compound  case  method  remark  result
monoclinic gallia  N replacing O, threefold (two tetrahedral Ga neighbors) O site, charge -1, no free-carrier scattering, 1e20 defects/cm³  PBEsol (partly with r²SCAN force constants) + T-matrix and Boltzmann transport  the same calculation in r2SCAN missed its lab check on dopants that give free carriers  mean phonon-defect scattering rate from the mass change alone (1.5 THz) 0.00033 ns⁻¹; mean phonon-defect scattering rate from the mass change alone (2 THz) 0.0012 ns⁻¹; mean phonon-defect scattering rate from the mass change alone (3 THz) 0.0074 ns⁻¹; mean phonon-defect scattering rate from the mass change alone (4 THz) 0.021 ns⁻¹; mean phonon-defect scattering rate from the mass change alone (6 THz) 1.5 ns⁻¹
4H-carborundum  In replacing C, 4H polytype, hexagonal (h) C site, charge +1, 2 unpaired electrons, no free-carrier scattering, 1e20 defects/cm³  PBEsol (partly with r²SCAN force constants) + T-matrix and Boltzmann transport  the same calculation in r2SCAN missed its lab check on dopants that give free carriers; leaves out scattering by the defect's spin or reorientation; from a small supercell, whose images affect the defect strongly; sensitive to a small gap between the defect's levels  mean phonon-defect scattering rate from the mass change alone (2 THz) 1.5 ns⁻¹; mean phonon-defect scattering rate from the mass change alone (3 THz) 12 ns⁻¹; mean phonon-defect scattering rate from the mass change alone (4 THz) 95 ns⁻¹; mean phonon-defect scattering rate from the mass change alone (6 THz) 230 ns⁻¹; mean phonon-defect scattering rate from the mass change alone (8 THz) 71 ns⁻¹; mean phonon-defect scattering rate from the mass change alone (12 THz) 82 ns⁻¹
elemental silicon  substitutional Fe impurity, charge -1, 1 unpaired electron, no free-carrier scattering, 1e20 defects/cm³  r²SCAN + T-matrix and Boltzmann transport  this method missed its lab check on dopants that give free carriers; leaves out scattering by the defect's spin or reorientation; rough, as its electronic state depends on the k-points  mean phonon-defect scattering rate from the mass change alone (1 THz) 0.027 ns⁻¹; mean phonon-defect scattering rate from the mass change alone (1.5 THz) 0.16 ns⁻¹; mean phonon-defect scattering rate from the mass change alone (2 THz) 0.61 ns⁻¹; mean phonon-defect scattering rate from the mass change alone (3 THz) 8.0 ns⁻¹; mean phonon-defect scattering rate from the mass change alone (4 THz) 42 ns⁻¹; mean phonon-defect scattering rate from the mass change alone (6 THz) 24 ns⁻¹
corundum (aluminium oxide)  F replacing O, charge +1, no free-carrier scattering, 1e20 defects/cm³  r²SCAN + T-matrix and Boltzmann transport  this method missed its lab check on dopants that give free carriers  mean phonon-defect scattering rate from the mass change alone (2 THz) 0.00084 ns⁻¹; mean phonon-defect scattering rate from the mass change alone (3 THz) 0.0043 ns⁻¹; mean phonon-defect scattering rate from the mass change alone (4 THz) 0.014 ns⁻¹; mean phonon-defect scattering rate from the mass change alone (6 THz) 0.080 ns⁻¹; mean phonon-defect scattering rate from the mass change alone (8 THz) 0.22 ns⁻¹; mean phonon-defect scattering rate from the mass change alone (12 THz) 5.8 ns⁻¹